Q: What does transition-state theory on optB88-vdW//r2SCAN+rVV10 give for dicarbonyl(cyclopentadienyl)cobalt adsorbed on a full inhibitor layer of acetic acid (bound by AcOH → C2H3O2* + ½ H2; 6.7 per nm²) on bare Cu(111) (1.48 nm² cell) (remark: not checked against measurements; with estimated vibrations)?
A: The log10 k_des (k_des in s⁻¹) for desorption of the intact molecule at 150 °C is 11.7 and the log10 k_des (k_des in s⁻¹) for desorption of the intact molecule at 250 °C is 12.8.

Task: estimate the transition-state theory on rev-vdW-DF2//r2SCAN+rVV10 result for (1,3-cyclohexadiene)(methylcyclopentadienyl)iridium adsorbed on a full inhibitor layer of (dimethylamino)trimethylsilane (bound by SiMe3(NMe2) + H* → SiC3H9* + C2H7N; 2.8 per nm²), less one molecule per cell, on amorphous SiO2 film surface with an areal OH density of 4.1/nm² (1.45 nm² periodic slab model) (remark: not checked against measurements; one patch of a glass that a learned potential made; the slab has a lower form; with estimated vibrations).
Answer: log10 k_des (k_des in s⁻¹) for desorption of the intact molecule at 150 °C 12.1